Calculated properties

Calculations on the reaction RhCp(CO)2* → Rh(cyclo[CCHCHCHCH])(CO)2* + H* on Rh(211) precovered with 7.9 O per nm² (surface cell area 1.78 nm²) with harmonic transition-state theory on rev-vdW-DF2 (remark: this method missed its lab check on clean surfaces' barriers; the layer rearranges into a higher form than its reference, and a lower one may exist; an adsorbate's ring lies on the surface, and has nearly left its metal; may be too fast, as any rise to the separated fragments isn't counted) yield a log10 of the forward rate constant in s⁻¹ (200 °C) of 5.4, a log10 of the forward rate constant in s⁻¹ (300 °C) of 6.8 and a log10 of the forward rate constant in s⁻¹ (400 °C) of 7.8. Calculations on Rhᵢ in wurtzite gallium(III) nitride (No. 186) (charge +1, spin 1, about C3v symmetry, nucleus: Ga with 4 N at 1.92 to 1.94 Å, 4.12 Å from the atom with the most spin, mean of 3 alike) with r2SCAN on HSE06 geometries (remark: the isotropic part lacks core polarization; in a test radical the isotropic part was over 25% off the all-electron value) yield an isotropic ⁶⁹Ga hyperfine coupling a of 93.7 MHz and an axial ⁶⁹Ga hyperfine coupling b (A∥ = a + 2b) of 5.51 MHz. With r2SCAN on r2SCAN+rVV10 geometries, we obtain for a Cl atom (in Cl3Mo; bonded to Mo; accepting an H bond from O; one of 3 alike) of the adsorbed product of the step O-H* + O-MoCl4* → (O)2MoCl3* + HCl (earlier: MoCl5 binds at O-H and loses Cl as HCl) on amorphous SiO2 with 4.1 OH per nm² (coverage 0.69 per nm²) (remark: one small patch, and a learned potential made the glass; the surface is metastable, as it has a lower form; the product may have lower forms) a Bader charge of Cl (ground state) of -0.52 e, a Bader charge of Cl (with the core hole, counting its charge) of 0.08 e, an adsorbate's gain of Bader electrons with the core hole (which overstates the charge transfer) of 0.19 and a range of the initial-state Cl 2p3/2 shifts over the like atoms (highest less lowest) of 0.38 eV. Calculations on a C_O-Ga_Al pair in α-aluminium oxide (charge +2, atom: Ga with 5 O at 1.92 to 2.12 Å and 1 C at 1.98 Å, part of the defect) with r2SCAN ΔSCF (remark: such values missed their lab check, which had only other elements) yield a core-level Ga 2p binding-energy shift (relative to Ga on Al's site at charge 0) of 0.25 eV, an initial-state part of the Ga 2p shift (relative to Ga on Al's site at charge 0) of 0.48 eV and a final-state (screening) part of the Ga 2p shift (relative to Ga on Al's site at charge 0) of -0.23 eV. With r2SCAN meta-GGA, we obtain for C_In in zinc-blende indium(III) phosphide (q = -1, with off-site relaxation of the carbon atom) (remark: rough, as its electronic state depends on the k-points) a displacement of C from the lattice site of 0.90 Å. With r2SCAN+rVV10, we obtain for a single Hf adatom at a close-packed step on the Ag(100) surface (remark: the adatom is metastable, as it's lower once it enters or rearranges the surface) an energy at the step's foot relative to the terrace of -0.634 eV. With HSE06 on r2SCAN geometries, we obtain for the recoil ejection of GaCl from the surface of clean GaAs(110) surface after addition of 3.0 Cl/nm² (outward-normal kick to the whole GaCl group incl. shared ligands, 3 Ga-As and 1 Cl-Ga bonds to the surface, Ga 1.91 Å below the highest atom, 1.35 nm² cell, 0 K) (remark: not checked against measurements) a frozen-atom removal energy (to take neutral GaCl far away with every atom frozen) of 4.72 eV. With PBEsol on HSE06 geometries, we obtain for an N dangling bond (backed by two Si) with Se in place of the N (charge +1; spin moment 1 μB; 5.5 Å into the amorphous Si3N4 from the interface; nearest its centre are Se at 0.0 Å, Si at 2.3 Å and Si at 2.3 Å) in a stack of SiO₂ on the Si₃N₄ substrate (remark: atoms' shifts narrowly missed their lab check; one small model of the interface) an initial-state Si 2p binding-energy shift caused by the defect (one atom 2.3 Å from the defect's centre, the lower in value of 2 sorts there) of 0.77 eV, an initial-state Si 2p binding-energy shift caused by the defect (one atom 2.3 Å from the defect's centre, the higher in value of 2 sorts there) of 0.87 eV, an initial-state N 1s binding-energy shift caused by the defect (one atom 2.3 Å from the defect's centre) of 1.41 eV, an initial-state N 1s binding-energy shift caused by the defect (mean over 2 atoms 3.0 Å from the defect's centre) of 0.47 eV, an initial-state N 1s binding-energy shift caused by the defect (mean over 2 atoms 3.1 Å from the defect's centre, the lower in value of 2 sorts there) of 0.48 eV and an initial-state N 1s binding-energy shift caused by the defect (one atom 3.1 Å from the defect's centre, the higher in value of 2 sorts there) of 0.66 eV.